First-principles data

formula	symmetry	method	width of the hyperbolic frequency range [eV]	average interband dielectric loss factor ε″ over the 800–2500 nm band
Y5Rh4Ir	P4/mmm, no. 123	r2SCAN	0.00	38
Co3Rh2	C2/m, no. 12	r2SCAN	0.00	49